compound  symmetry  case  functional  remark  result
monoclinic AuGeAs  #5  H in an interstitial position  DD-RSH-CAM  -  transition level above valence band (+1/0) 0.26 eV; transition level below conduction band (+1/0) 0.00 eV
NiAs-type barium oxide  #194  O vacancy  r²SCAN with HSE06 band edges  further charges may be stable  transition level above valence band (+2/+1) 2.14 eV; transition level below conduction band (+2/+1) 1.67 eV; transition level above valence band (+1/0) 3.35 eV; transition level below conduction band (+1/0) 0.46 eV
monoclinic hafnium tetraiodide  #15  Se substitutional on I, site 8f at 0.06 0.12 0.62  r²SCAN+rVV10 with HSE06 band edges  -  transition level above valence band (+1/0) 0.48 eV; transition level below conduction band (+1/0) 2.38 eV; transition level above valence band (0/-1) 0.82 eV; transition level below conduction band (0/-1) 2.04 eV
NaPrTe2  Fd-3m  Pr vacancy  r²SCAN+rVV10 with HSE06 band edges  further charges may be stable; 4f levels left out  transition level above valence band (+3/+2) 0.04 eV; transition level below conduction band (+3/+2) 1.58 eV; transition level above valence band (+2/+1) 0.11 eV; transition level below conduction band (+2/+1) 1.51 eV; transition level above valence band (+1/-2) 0.76 eV; transition level below conduction band (+1/-2) 0.87 eV
monoclinic Ca4GeN4  #14  N self-interstitial  HSE06  further charges may be stable  transition level above valence band (+3/+2) 0.25 eV; transition level below conduction band (+3/+2) 2.20 eV; transition level above valence band (+2/+1) 0.34 eV; transition level below conduction band (+2/+1) 2.11 eV; transition level above valence band (+1/0) 1.30 eV; transition level below conduction band (+1/0) 1.16 eV
W3Te2Se4  P-6m2  Re on W's site, site 1a at 0 0 0  r²SCAN+rVV10 with HSE06 band edges  -  transition level above valence band (+1/0) 1.04 eV; transition level below conduction band (+1/0) 0.05 eV
tetragonal ordered Al2CSe0.5S0.5  #82  antisite C on the S sublattice  HSE06  -  transition level above valence band (0/-1) 0.29 eV; transition level below conduction band (0/-1) 2.00 eV; transition level above valence band (-1/-2) 1.41 eV; transition level below conduction band (-1/-2) 0.88 eV
tetragonal KNaSmTaO5  #129  O vacancy, site 8j at 0.02 0.02 0.67  DD-RSH-CAM  further charges may be stable; 4f levels left out  transition level above valence band (+2/0) 5.39 eV; transition level below conduction band (+2/0) 1.52 eV